First-principles data

When Y_Al–Zn_Al in wurtzite AlN (space group P6₃mc) (charge 0, spin 1/2, about Cs symmetry, nucleus: N with 2 Al at 1.86 to 1.87 Å, 1 Zn at 2.07 Å and 1 Y at 2.17 Å, with the most spin) is calculated with HSE06, the isotropic hyperfine parameter A_iso of ¹⁴N is 23.4 MHz, the ¹⁴N dipolar HFCC A_dip (A∥ = A_iso + 2A_dip) is 30.0 MHz, the ¹⁴N nuclear quadrupole coupling constant is 5.05 MHz, the ηQ is 0.13, the net spin within the atom's Voronoi cell is 0.632 electrons and the s contribution to the site's PAW-sphere spin magnetisation is 0.016 electrons.
We ran PBEsol on HSE06 geometries on Ge on Ga's site next to Li on Ga's site in wurtzite GaN (space group P63mc) (charge 0, spin 1/2, about Cs symmetry, nucleus: N with 3 Ga at 1.94 Å, with the most spin) and found that its isotropic hyperfine parameter A_iso of ¹⁴N is 16.6 MHz, its ¹⁴N dipolar HFCC A_dip (A∥ = A_iso + 2A_dip) is 24.6 MHz, its ¹⁴N nuclear quadrupole coupling constant is 2.11 MHz and its net spin within the atom's Voronoi cell is 0.534 electrons.